DFT results

Cu2GaPd4Y (space group R-3m) was studied in GGA-PBEsol, where its formation energy equals -0.53 eV per atom.
MoNbTaW (space group P4222) was studied in rev-vdW-DF2 (remark: doubtful: it includes the strain energy of another functional's geometry), where its formation energy equals -0.11 eV per atom.
Within r²SCAN, Ba2HfSe4 (space group P21/m) is found to have a formation energy of -2.01 eV per atom.
Ca2Hf2Ni11Pd (space group I4/mmm) was studied in SevenNet-0 (machine-learned potential), where its formation energy equals -0.21 eV per atom.
Within MACE-MPA-0 (machine-learned potential), As2IrMnSr (space group F222) is found to have a formation energy of -0.61 eV per atom.
Ti3Pt5 (space group P2/m) was studied in GGA-PBEsol, where its formation energy equals -0.89 eV per atom.
Within r²SCAN, Co3FeNi12 (space group P4/mmm) (remark: doubtful: it includes the strain energy of another functional's geometry) is found to have a formation energy of -0.02 eV per atom.
Ge2Ni3SiTi3 (space group Imm2) was studied in SevenNet-l3i5 (machine-learned potential), where its formation energy equals -0.73 eV per atom.
CuF5Hg (space group C2/m) was studied in GGA-PBEsol, where its formation energy equals -1.35 eV per atom.
Co4CrGa3 (space group P4/mmm) was studied in LDA, where its formation energy equals -0.23 eV per atom.
Within r²SCAN, Zr2Pd7 (space group C2/m) (remark: doubtful: it includes the strain energy of another functional's geometry) is found to have a formation energy of -0.58 eV per atom.
Within GGA-PBEsol, Ag2CaSSe3Sn (space group P1) is found to have a formation energy of -0.62 eV per atom.